DFT results

Q: What does r²SCAN+rVV10//rev-vdW-DF2 give for SiF(CH3)2* → SiFCH3* + CH3* on Ru(0001) (remark: not checked against measurements)?
A: The ΔE_r (each adsorbed species calculated separately) is -0.46 eV.